clean Si(100)-p(2×2) buckled-dimer surface after addition of 3.4 F atoms per nm², recoil ejection of SiF from the surface, single 8.549 eV recoil event, entire SiF fragment knocked perpendicularly away from the surface, initially held by 3 Si–Si bonds with its Si atom 1.52 Å lower than the highest atom, lateral cell area 1.18 nm², 0 K / r2SCAN molecular dynamics / change in SiF height from 0 to 108.12 fs 3.53 Å / change in SiF height from 0 to 137.54 fs 4.01 Å / change in SiF height from 0 to 176.77 fs 4.54 Å